1. monoclinic CuNbO₃ in P2₁/c, (100) biaxial strain, ε∥ = +1.6%, ε⊥ = 0: PBEsol onset of strong absorption (10 per μm) 1.495 eV, reflectance at 589 nm 35.62 %, refractive index at 589 nm 3.172, extinction coefficient at 589 nm 1.517, refractive index at 193 nm 1.825, extinction coefficient at 193 nm 1.436
2. orthorhombic Pb₂ScBiSn₂O₉ in Cmmm, at the lattice parameters of Ba₂ScBiSn₂O₉: PBEsol onset of strong absorption (10 per μm) 2.751 eV, reflectance at 589 nm 25.70 %, refractive index at 589 nm 3.056, extinction coefficient at 589 nm 0.032, refractive index at 193 nm 1.849, extinction coefficient at 193 nm 2.071
3. monoclinic AuGaOS in P2₁/c: HLE16 onset of strong absorption (10 per μm) 4.210 eV, reflectance at 589 nm 14.48 %, refractive index at 589 nm 2.228, extinction coefficient at 589 nm 0.000, refractive index at 193 nm 1.976, extinction coefficient at 193 nm 1.443
4. tetragonal Ba₅Bi₂OSe in P4/mmm: r2SCAN onset of strong absorption (10 per μm) 1.724 eV, reflectance at 589 nm 31.16 %, refractive index at 589 nm 3.195, extinction coefficient at 589 nm 0.983, refractive index at 193 nm 1.260, extinction coefficient at 193 nm 1.724
5. triclinic LuSeO₃F in P-1: HSE06 onset of strong absorption (10 per μm) 5.906 eV, reflectance at 589 nm 8.380 %, refractive index at 589 nm 1.815, extinction coefficient at 589 nm 0.000, refractive index at 193 nm 2.232, extinction coefficient at 193 nm 0.503
6. orthorhombic Sb₂SO₆ in Ccce, at the lattice parameters of Sb₂SeO₆: TASK onset of strong absorption (10 per μm) 3.988 eV, reflectance at 589 nm 14.25 %, refractive index at 589 nm 2.213, extinction coefficient at 589 nm 0.000, refractive index at 193 nm 2.333, extinction coefficient at 193 nm 1.337
7. LaHfSbO6 in P312, +1% biaxial strain in the (11-20) plane, other dimensions held: r2SCAN onset of strong absorption (10 per μm) 4.880 eV, reflectance at 589 nm 10.96 %, refractive index at 589 nm 1.990, extinction coefficient at 589 nm 0.000, refractive index at 193 nm 2.287, extinction coefficient at 193 nm 0.458
8. Mg6STe5 in P3m1: M06-2X onset of strong absorption (10 per μm) 6.148 eV, reflectance at 589 nm 11.80 %, refractive index at 589 nm 2.047, extinction coefficient at 589 nm 0.000, refractive index at 193 nm 3.399, extinction coefficient at 193 nm 0.359